Computed values

triclinic La2O2(TeO3) (space group No. 2) by GGA-PBE → energy of formation -2.6 eV per atom